DFT results

Hg3S2Se [Cmc21, #36] by DFT (PBEsol) => arithmetic mean of the Voigt and Reuss shear moduli 14.94 GPa, VRH Young's modulus 41.20 GPa, isotropic Poisson ratio (VRH) 0.379, polycrystalline longitudinal sound velocity 3.137 km/s, transverse wave speed cT in a polycrystalline solid 1.385 km/s, elastic-constant Debye temperature TD 156.2 K